SrIrCuZn [R3m] by DFT-HSE06 => DOS within ~0.2 eV of EF 0.347 states/eV per atom, average vF 6.097 10⁵ m/s, Voigt–Reuss–Hill shear modulus 28.22 GPa, E_VRH 74.18 GPa, second-order elastic constant C11 154.3 GPa, second-order elastic constant C12 71.95 GPa
monoclinic Au2SbSn [Pm] by DFT-HSE06 => DOS within ~0.2 eV of EF 0.368 states/eV per atom, average vF 11.25 10⁵ m/s
Li3AgGe2O6 [P21] by DFT-PBEsol => Voigt–Reuss–Hill shear modulus 25.64 GPa, E_VRH 68.78 GPa, maximum zone-centre vibrational frequency of the computational cell 794.0 1/cm, Poisson's ratio (Voigt–Reuss–Hill average) 0.342, isotropic aggregate VP 4.976 km/s, polycrystalline shear wave velocity 2.442 km/s
tetragonal Cd5S3Te2 [I-4m2], -1.5% uniaxial strain along [001] by Stillinger-Weber (force field) => strain energy per atom 1.201 meV atom⁻¹, uniaxial stress (+ tensile, − compressive) -0.904 GPa